First-principles data

formula  space group  expt.  method  remark  E_f [eV per atom]
AgAu3S2  No. 12  -  optB88-vdW  doubtful: it includes the strain energy of another functional's geometry  0.05
C2NbP  No. 186  -  PET-OMAD-S (machine-learned potential)  doubtful: it includes the strain energy of another functional's geometry  0.26
Fe3Pb4Ru  No. 146  -  TPSS  doubtful: it includes the strain energy of another functional's geometry  0.54
NbS4W  No. 187  -  vdW-DF-cx  -  -1.06
K6NbPSe8  No. 146  -  PBEsol  -  -0.95
In2NP  No. 8  -  PBEsol  -  0.03
Al5As4Sb  Cm  -  PBEsol  -  -0.36
BiO6Pb2Ta  No. 38  -  SevenNet-0+D3(BJ) (machine-learned potential)  -  -1.77
CdCuO2  No. 160  -  PBE  -  -0.62
O3PbTi  No. 140  O3PbTi (tetragonal, P4mm): formation enthalpy = -1145.2 kJ/mol (298 K)  PBEsol  doubtful: it includes the strain energy of another functional's geometry  -2.34
Al2As3In  No. 156  -  LDA  -  0.08
CGe5Si4Sn2  No. 156  -  revPBE  doubtful: it includes the strain energy of another functional's geometry  0.31